DFT results

Within PET-MAD-S 1.6 (machine-learned potential), Cd3O2Cl2(001) surface in P2_1/c (8.9 Å film) is found to have a surface energy γ of 0.67 J m⁻².
Within GAM, ordered Ga0.5Al1.5NP(11-20) surface in P3m1 (3.5 Å film) (remark: doubtful: it includes the strain energy of another functional's geometry) is found to have a surface energy γ of 0.26 J m⁻².
Within r2SCAN+D3(BJ)-ATM, YCuSi(11-20) surface in P6_3/mmc (6.1 Å film) is found to have a surface energy γ of 1.98 J m⁻².
NiAg2Cu4(100) surface in I4mm (6.9 Å film) was studied in TM (remark: doubtful: it includes the strain energy of another functional's geometry), where its surface energy γ equals 1.96 J m⁻².
Within SevenNet-0 (machine-learned potential), Ti4RhAg(110) surface in P4/mmm (4.2 Å film) is found to have a surface energy γ of 1.52 J m⁻².
Within GGA-PBEsol, Ba2As(110) surface in Fm-3m (13.6 Å film) is found to have a surface energy γ of 0.48 J m⁻².
anticotunnite Li2O(010) surface (7.7 Å film) was studied in r2SCAN+rVV10 (remark: doubtful: it includes the strain energy of another functional's geometry), where its surface energy γ equals 1.10 J m⁻².
Within PET-OMat-S (machine-learned potential), Ag4Al3(100) surface in C2/m (11.0 Å film) is found to have a surface energy γ of 0.84 J m⁻².